{"formula": "4H-SiC", "case": "Mg_Si–Ti_Si pair, 4H polytype, charge 0, spin 1, on the quasi-cubic site of Si and the quasi-cubic site of Si, about C1 symmetry, nucleus: C with 3 Si at 1.85 to 1.87 Å and 1 Mg at 2.14 Å, with the most spin", "xc": "HSE06", "remark": "the ground state is unsure", "smallest-magnitude principal value of the ¹³C hyperfine tensor [MHz]": -2.51, "intermediate-magnitude principal value of the ¹³C hyperfine tensor [MHz]": -3.70, "¹³C hyperfine principal value Azz (largest in magnitude) [MHz]": 68.4, "part of the ¹³C hyperfine constant a_iso due to core-electron spin polarization [MHz]": -27.9}